Q: What does LDA give for a N_O center (site 3 of 3) in HfSn₃O₈ (space group C2/m) (sublattice concentration 1/16)?
A: The total spin moment per cell is 1 μB and the highest spin magnetic moment among all atomic sites is 0.652 μB.

Task: estimate the r2SCAN result for a V_Li⁰ center in lithium fluoride (54-atom simulation cell).
Answer: total spin moment per cell 1 μB and highest spin magnetic moment among all atomic sites 0.090 μB

Task: estimate the PBEsol0 result for Fe substituting for Mo in 2H-MoSe2 (space group P63/mmc) (1 in 8).
Answer: total spin moment per cell 2 μB and highest spin magnetic moment among all atomic sites 3.060 μB

Task: estimate the LDA result for a Ge_Sb center in In₃P₂Sb (space group P3m1) (+2% biaxial strain in the (0001) plane (cubic {111}), 1 in 4 substituted) (remark: doubtful: the moment doesn't fit the electron count, so bands are partly filled on this k-mesh).
Answer: total spin moment per cell 0.622 μB and highest spin magnetic moment among all atomic sites 0.151 μB

Task: estimate the PBEsol result for a V_Ge⁰ center in β-trigermanium tetranitride (space group P6₃/m) (28-atom simulation cell).
Answer: total spin moment per cell 4 μB

Task: estimate the r2SCAN result for a neutral Sb vacancy (next to 4 In) in In3Ga2As3Sb2 (space group Cm) (30-atom cell) (remark: doubtful: the moment doesn't fit the electron count, so bands are partly filled on this k-mesh).
Answer: total spin moment per cell 0.556 μB and highest spin magnetic moment among all atomic sites 0.064 μB

Task: estimate the PBE result for a neutral O vacancy (site 4 of 4) in BaSrTi2O6 (space group P4mm) (30-atom cell) (remark: doubtful: the moment doesn't fit the electron count, so bands are partly filled on this k-mesh).
Answer: total spin moment per cell 1.135 μB and highest spin magnetic moment among all atomic sites 0.137 μB

Task: estimate the PBEsol result for a Sn_Ga center (next to 4 P) in InGaPSb (space group P3m1) (doped with 25% tin) (remark: doubtful).
Answer: total spin moment per cell 0.103 μB and highest spin magnetic moment among all atomic sites 0.029 μB

Q: What does PBE+D3(BJ) give for a Sb_Se center in trigonal elemental selenium (space group P3₂21) (sublattice concentration 1/27) (remark: doubtful)?
A: The total spin moment per cell is 0.153 μB and the highest spin magnetic moment among all atomic sites is 0.023 μB.

Q: What does revPBE+D3(BJ) give for Se substituting for N (site 6 of 8) in GeSi2N4 (space group Pm) (1 in 16)?
A: The total spin moment per cell is 1 μB and the highest spin magnetic moment among all atomic sites is 0.079 μB.

Task: estimate the r2SCAN result for a Nb_Ti center (site 1 of 2) in Ti₂Si₃C₅ (space group P3m1) (doped with 25% niobium) (remark: doubtful: the moment doesn't fit the electron count, so bands are partly filled on this k-mesh).
Answer: total spin moment per cell 0.594 μB and highest spin magnetic moment among all atomic sites 0.125 μB

Q: What does HSE06 give for a neutral Li interstitial in B4NP3 (space group Pmm2) (32-atom cell) (remark: doubtful)?
A: The total spin moment per cell is 0.000 μB and the highest spin magnetic moment among all atomic sites is 0.000 μB.